Calculated properties

With HSE, we obtain for Rh$_2$WMg [P4/mmm] a theoretical band gap of 0.00 eV. Calculations on L12 Rh$_3$Nb (-2% (111) biaxial strain) with HSE yield a theoretical band gap of 0.00 eV. Calculations on bismuth antimonide [R3m] with optB86b-vdW yield a theoretical band gap of 0.00 eV. Calculations on Mg$_3$SSe$_2$ [Immm] (-1% (001) biaxial strain) with GGA-PBEsol yield a theoretical band gap of 1.87 eV. With rev-vdW-DF2, we obtain for BiAu$_6$In$_3$Sb$_2$ [P1] a theoretical band gap of 0.00 eV. Experiment gives Ga2S3 (α) a band gap of 3.42 eV (77 K, transmission and reflectivity). With DD-r²SCANH, we obtain for gallium sesquisulfide [Pbcn] a theoretical band gap of 1.73 eV. With sX-LDA, we obtain for Ag$_2$HPS$_4$ [P1] a theoretical band gap of 2.62 eV. When AlTi2C (MAX phase) is measured, the band gap is 0 eV (metallic, no gap). Calculations on AlTi$_2$C [R$\bar{3}$m] with r²SCAN+SOC yield a theoretical band gap of 0.00 eV. Calculations on NaSr2InBr6 [R3] with GGA-PBEsol yield a theoretical band gap of 3.28 eV. With HSE, we obtain for LaGaF6 [Fm-3m] a theoretical band gap of 8.93 eV. Calculations on Sc3InN4 [I4/mmm] with GGA-PBEsol yield a theoretical band gap of 0.53 eV. Calculations on LiIBr2 [P6_3/mmc] with SCAN yield a theoretical band gap of 0.92 eV.